1. RuCpEt(CO)2 adsorbed on W(110), with half a layer of O in threefold hollows (2×1), associative (non-dissociative) adsorption at 0.88 nm⁻²: r2SCAN+rVV10 surface preparation energy (distortion to the adsorption geometry) 0.93 eV, energy cost of distorting the adsorbate from its free geometry to its adsorbed geometry 3.01 eV, interaction term of the adsorption energy, with adsorbate and surface in their deformed geometries -5.50 eV, dispersion component of the adsorption energy from the nonlocal correlation functional -1.07 eV
2. NH3 adsorbed on amorphous SiO2 with 2.1 OSiMe3 and 2.1 OH per nm², coverage 0.69 per nm², intact: r2SCAN+rVV10 (remark: distant slab atoms move, so it may depend on the cell's size; one small patch, and a learned potential made the glass; the surface is metastable, as it has a lower form) surface preparation energy (distortion to the adsorption geometry) 0.25 eV, energy cost of distorting the adsorbate from its free geometry to its adsorbed geometry 0.00 eV, interaction term of the adsorption energy, with adsorbate and surface in their deformed geometries -0.94 eV, dispersion component of the adsorption energy from the nonlocal correlation functional -0.15 eV, ΔZPE of adsorption 0.10 eV, highest harmonic vibrational frequency of the adsorbate 3575 1/cm
3. CHF3 adsorbed at the bare (0001) face of β-Si3N4, associative (non-dissociative) adsorption at 0.67 nm⁻²: r2SCAN+rVV10 (remark: the surface is metastable, as it has a lower form; at best metastable, as a reacted form is lower in r2SCAN+rVV10) surface preparation energy (distortion to the adsorption geometry) 0.21 eV, energy cost of distorting the adsorbate from its free geometry to its adsorbed geometry 0.62 eV, interaction term of the adsorption energy, with adsorbate and surface in their deformed geometries -1.78 eV, dispersion component of the adsorption energy from the nonlocal correlation functional -0.22 eV, ΔZPE of adsorption 0.01 eV, highest harmonic vibrational frequency of the adsorbate 3184 1/cm
4. GeH4 adsorbed on bare β-Ga2O3(010), coverage 0.73 per nm², intact: r2SCAN+rVV10 (remark: the surface is metastable, as it has a lower form; at best metastable, as a reacted form is lower in r2SCAN+rVV10) surface preparation energy (distortion to the adsorption geometry) 0.08 eV, energy cost of distorting the adsorbate from its free geometry to its adsorbed geometry 0.04 eV, interaction term of the adsorption energy, with adsorbate and surface in their deformed geometries -0.85 eV, dispersion component of the adsorption energy from the nonlocal correlation functional -0.21 eV, ΔZPE of adsorption 0.05 eV, highest harmonic vibrational frequency of the adsorbate 2221 1/cm
5. HNMe2 adsorbed on bare monoclinic HfO2(-111), associative (non-dissociative) adsorption at 0.76 nm⁻²: r2SCAN+rVV10 surface preparation energy (distortion to the adsorption geometry) 0.21 eV, energy cost of distorting the adsorbate from its free geometry to its adsorbed geometry 0.03 eV, interaction term of the adsorption energy, with adsorbate and surface in their deformed geometries -1.92 eV, dispersion component of the adsorption energy from the nonlocal correlation functional -0.32 eV
6. Zr(NMe2)4 adsorbed on Si(111), with one H on each top Si atom, associative (non-dissociative) adsorption at 0.87 nm⁻²: r2SCAN+rVV10 surface preparation energy (distortion to the adsorption geometry) 0.03 eV, energy cost of distorting the adsorbate from its free geometry to its adsorbed geometry 0.03 eV, interaction term of the adsorption energy, with adsorbate and surface in their deformed geometries -0.63 eV, dispersion component of the adsorption energy from the nonlocal correlation functional -0.52 eV
7. acetylacetone (enol) adsorbed on bare rutile SnO2(110), associative (non-dissociative) adsorption at 0.78 nm⁻²: r2SCAN+rVV10 (remark: at best metastable, as a reacted form is lower in r2SCAN+rVV10) surface preparation energy (distortion to the adsorption geometry) 0.25 eV, energy cost of distorting the adsorbate from its free geometry to its adsorbed geometry 0.17 eV, interaction term of the adsorption energy, with adsorbate and surface in their deformed geometries -2.64 eV, dispersion component of the adsorption energy from the nonlocal correlation functional -0.56 eV
8. tBuCOOH adsorbed on bare Mo(110), coverage 0.89 per nm², intact: r2SCAN+rVV10 surface preparation energy (distortion to the adsorption geometry) 0.19 eV, energy cost of distorting the adsorbate from its free geometry to its adsorbed geometry 3.58 eV, interaction term of the adsorption energy, with adsorbate and surface in their deformed geometries -5.95 eV, dispersion component of the adsorption energy from the nonlocal correlation functional -0.60 eV
9. GaMe3 adsorbed on bare β-Mo2N(001), coverage 0.69 per nm², intact: r2SCAN+rVV10 (remark: the surface is metastable, as it has a lower form) surface preparation energy (distortion to the adsorption geometry) 0.28 eV, energy cost of distorting the adsorbate from its free geometry to its adsorbed geometry 1.21 eV, interaction term of the adsorption energy, with adsorbate and surface in their deformed geometries -3.90 eV, dispersion component of the adsorption energy from the nonlocal correlation functional -0.63 eV
10. Mo(NtBu)2(NMe2)2 adsorbed on hydroxylated monoclinic ZrO2(-111), with 4.5 bridging OH per nm², associative (non-dissociative) adsorption at 0.56 nm⁻²: r2SCAN+rVV10 (remark: a bond of the surface opens) surface preparation energy (distortion to the adsorption geometry) 1.37 eV, energy cost of distorting the adsorbate from its free geometry to its adsorbed geometry 2.26 eV, interaction term of the adsorption energy, with adsorbate and surface in their deformed geometries -5.79 eV, dispersion component of the adsorption energy from the nonlocal correlation functional -1.18 eV
11. adsorbed H atom on the bare (100) surface of nickel, areal density of adsorbates: 1.04 nm⁻²: r2SCAN+rVV10 surface preparation energy (distortion to the adsorption geometry) 0.01 eV, interaction term of the adsorption energy, with adsorbate and surface in their deformed geometries -2.93 eV, dispersion component of the adsorption energy from the nonlocal correlation functional -0.04 eV, ΔZPE of adsorption 0.12 eV, highest harmonic vibrational frequency of the adsorbate 768 1/cm
12. H2S adsorption complex on clean Ti(0001), associative (non-dissociative) adsorption at 0.84 nm⁻²: r2SCAN+rVV10 (remark: the slab's magnetism is unchecked; the slab's magnetism is probably much exaggerated; at best metastable, as a reacted form is lower in r2SCAN+rVV10) surface preparation energy (distortion to the adsorption geometry) 0.04 eV, energy cost of distorting the adsorbate from its free geometry to its adsorbed geometry 0.03 eV, interaction term of the adsorption energy, with adsorbate and surface in their deformed geometries -1.08 eV, dispersion component of the adsorption energy from the nonlocal correlation functional -0.19 eV, ΔZPE of adsorption 0.07 eV, highest harmonic vibrational frequency of the adsorbate 2383 1/cm
13. CH4 adsorbed on the hydroxylated anatase TiO2 (001) surface (4.7 terminal OH nm⁻²), associative (non-dissociative) adsorption at 0.78 nm⁻²: r2SCAN+rVV10 (remark: the real surface's reconstruction is left out) surface preparation energy (distortion to the adsorption geometry) 0.00 eV, energy cost of distorting the adsorbate from its free geometry to its adsorbed geometry 0.00 eV, interaction term of the adsorption energy, with adsorbate and surface in their deformed geometries -0.19 eV, dispersion component of the adsorption energy from the nonlocal correlation functional -0.09 eV, ΔZPE of adsorption 0.03 eV, highest harmonic vibrational frequency of the adsorbate 3144 1/cm
14. SiH(NMe2)3 adsorbed on bare TiN(100), associative (non-dissociative) adsorption at 0.86 nm⁻²: r2SCAN+rVV10 surface preparation energy (distortion to the adsorption geometry) 0.58 eV, energy cost of distorting the adsorbate from its free geometry to its adsorbed geometry 3.38 eV, interaction term of the adsorption energy, with adsorbate and surface in their deformed geometries -5.33 eV, dispersion component of the adsorption energy from the nonlocal correlation functional -0.96 eV
15. trifluoroacetylacetone (enol) adsorbed on bare NiSi(010), in the setting Pnma, whose b is the shortest axis, coverage 0.89 per nm², intact: r2SCAN+rVV10 (remark: the thin slab distorts; the surface is metastable, as it has a lower form) surface preparation energy (distortion to the adsorption geometry) 0.47 eV, energy cost of distorting the adsorbate from its free geometry to its adsorbed geometry 3.37 eV, interaction term of the adsorption energy, with adsorbate and surface in their deformed geometries -6.72 eV, dispersion component of the adsorption energy from the nonlocal correlation functional -0.67 eV
16. Co(CO)3(NO) on clean CoSi2(111) with a Si-Co-Si trilayer termination, associative (non-dissociative) adsorption at 0.91 nm⁻²: r2SCAN+rVV10 (remark: at best metastable, as a reacted form is lower in r2SCAN+rVV10) surface preparation energy (distortion to the adsorption geometry) 0.37 eV, energy cost of distorting the adsorbate from its free geometry to its adsorbed geometry 3.79 eV, interaction term of the adsorption energy, with adsorbate and surface in their deformed geometries -5.96 eV, dispersion component of the adsorption energy from the nonlocal correlation functional -0.59 eV
17. WF6 adsorption complex on clean Pt(111), associative (non-dissociative) adsorption at 0.94 nm⁻²: r2SCAN+rVV10 (remark: the program warned about an electronic state) surface preparation energy (distortion to the adsorption geometry) 0.00 eV, energy cost of distorting the adsorbate from its free geometry to its adsorbed geometry 0.00 eV, interaction term of the adsorption energy, with adsorbate and surface in their deformed geometries -0.44 eV, dispersion component of the adsorption energy from the nonlocal correlation functional -0.32 eV
18. adsorbed TMA on the clean MgO (100) facet, associative (non-dissociative) adsorption at 0.71 nm⁻²: r2SCAN+rVV10 surface preparation energy (distortion to the adsorption geometry) 0.39 eV, energy cost of distorting the adsorbate from its free geometry to its adsorbed geometry 0.61 eV, interaction term of the adsorption energy, with adsorbate and surface in their deformed geometries -3.03 eV, dispersion component of the adsorption energy from the nonlocal correlation functional -0.37 eV
19. adsorbed H2O on the clean p(2×2)-reconstructed Si0.5Ge0.5(100) surface with buckled dimers, associative (non-dissociative) adsorption at 0.82 nm⁻²: r2SCAN+rVV10 (remark: one random arrangement of the alloy) surface preparation energy (distortion to the adsorption geometry) 0.16 eV, energy cost of distorting the adsorbate from its free geometry to its adsorbed geometry 0.02 eV, interaction term of the adsorption energy, with adsorbate and surface in their deformed geometries -1.07 eV, dispersion component of the adsorption energy from the nonlocal correlation functional -0.10 eV, ΔZPE of adsorption 0.10 eV, highest harmonic vibrational frequency of the adsorbate 3681 1/cm
20. MeSH adsorbed on bare Ge(100), with buckled dimers (p(2×2)), coverage 0.78 per nm², intact: r2SCAN+rVV10 surface preparation energy (distortion to the adsorption geometry) 0.10 eV, energy cost of distorting the adsorbate from its free geometry to its adsorbed geometry 0.01 eV, interaction term of the adsorption energy, with adsorbate and surface in their deformed geometries -1.22 eV, dispersion component of the adsorption energy from the nonlocal correlation functional -0.23 eV, ΔZPE of adsorption 0.05 eV, highest harmonic vibrational frequency of the adsorbate 3152 1/cm
21. Ti(OiPr)4 adsorbed on amorphous InGaZnO4 with 6.9 OH per nm², coverage 0.43 per nm², intact: r2SCAN+rVV10 (remark: partly dissociated, with a bond stretched by over 18%; one small patch, and a learned potential made the glass; the surface is metastable, as it has a lower form; a bond of the surface opens) surface preparation energy (distortion to the adsorption geometry) 2.11 eV, energy cost of distorting the adsorbate from its free geometry to its adsorbed geometry 2.46 eV, interaction term of the adsorption energy, with adsorbate and surface in their deformed geometries -7.26 eV, dispersion component of the adsorption energy from the nonlocal correlation functional -0.86 eV
22. MeOH adsorbed on bare α-Al2O3(0001), coverage 0.73 per nm², intact: r2SCAN+rVV10 surface preparation energy (distortion to the adsorption geometry) 0.26 eV, energy cost of distorting the adsorbate from its free geometry to its adsorbed geometry 0.04 eV, interaction term of the adsorption energy, with adsorbate and surface in their deformed geometries -1.92 eV, dispersion component of the adsorption energy from the nonlocal correlation functional -0.17 eV, ΔZPE of adsorption 0.08 eV, highest harmonic vibrational frequency of the adsorbate 3697 1/cm
23. MoOCl4/α-MoO3(010) (clean surface), associative (non-dissociative) adsorption at 0.77 nm⁻²: r2SCAN+rVV10 surface preparation energy (distortion to the adsorption geometry) 0.04 eV, energy cost of distorting the adsorbate from its free geometry to its adsorbed geometry 0.07 eV, interaction term of the adsorption energy, with adsorbate and surface in their deformed geometries -0.86 eV, dispersion component of the adsorption energy from the nonlocal correlation functional -0.44 eV, ΔZPE of adsorption 0.02 eV, highest harmonic vibrational frequency of the adsorbate 1054 1/cm
24. GeH4/hydroxylated bixbyite Y2O3(111), bridging OH density 3.1 nm⁻², associative (non-dissociative) adsorption at 0.52 nm⁻²: r2SCAN+rVV10 surface preparation energy (distortion to the adsorption geometry) 0.00 eV, energy cost of distorting the adsorbate from its free geometry to its adsorbed geometry 0.00 eV, interaction term of the adsorption energy, with adsorbate and surface in their deformed geometries -0.41 eV, dispersion component of the adsorption energy from the nonlocal correlation functional -0.20 eV, ΔZPE of adsorption 0.04 eV, highest harmonic vibrational frequency of the adsorbate 2172 1/cm